DFT results

- amorphous Ga-Zn oxide (Ga:Zn = 1:1), Ga atom (neighbours O at 1.83, 1.84, 1.85 and 1.86 Å; nearest metal Ga at 2.99 Å; 4.79 Å from the defect) at an O vacancy holding one H (charge 0; as H on metal; the missing O was bonded to 1 Ga and 3 Zn; nearest metals Zn at 1.8 Å, Ga at 1.9 Å, Zn at 1.9 Å, Zn at 2.0 Å and Zn at 3.7 Å): r2SCAN (remark: a learned potential made the glass; it may ionize in a larger cell; this form is never the stable one in HSE06) integrated s spin density within the atom's PAW sphere 0.004 electrons, α minus β p-electron population in the atom's PAW sphere 0.003 electrons, l = 2 spin population in the atom's PAW augmentation sphere 0.001 electrons
- F diffusion along the Σ11 (332)[1-10] symmetric tilt grain boundary in bcc Mo: r2SCAN (remark: this method missed its lab check) sum of migration energy along [11̄0] and any defect formation energy 2.01 eV, sum of migration energy along [113̄] and any defect formation energy 1.06 eV, minimum activation energy over directions, referenced to bulk diffusion 0.49 eV, ΔQ + E_seg for the direction of lowest activation energy, with ΔQ = Q_gb − Q_bulk -1.95 eV